crystal	space group	system	theory	max. atomic spin moment m$_{s}$ [μB]
Cr$_{2}$Cu$_{2}$Sr$_{2}$TeS$_{5}$	Pm	lattice fixed to that of Ba$_{2}$Cu$_{2}$Cr$_{2}$TeS$_{5}$	HSEsol	3.127
TaNbVO$_{6}$	P4$_{2}$nm	↑↓↑↓ spin stacking of (001) planes	rSCAN	2.330